* Co (P63/mmc), in shear on (10-10) along [0001], other stresses relaxed: DFT (PBEsol) total magnetic moment per 2-atom cell at 0% shear strain 3.14 μB, total magnetic moment per 2-atom cell at 1.4% shear strain 3.14 μB, total magnetic moment per 2-atom cell at 3.5% shear strain 3.14 μB, total magnetic moment per 2-atom cell at 7% shear strain 3.15 μB, total magnetic moment per 2-atom cell at 8.8% shear strain 3.16 μB, total magnetic moment per 2-atom cell at 9.7% shear strain 3.16 μB
* TiN (Fm-3m), ordered Cr-for-Ti substitution (1 per 8 Ti sites), neutral Ti7CrN8 cell of symmetry Fm-3m, in tension along [100], other stresses relaxed: DFT (r2SCAN) (remark: the structure may change to another form before the highest stress; the magnetic moment jumps along the path) total magnetisation of a 16-atom cell strained 22.5% in tension 2.22 μB, total magnetisation of a 16-atom cell strained 25% in tension 2.25 μB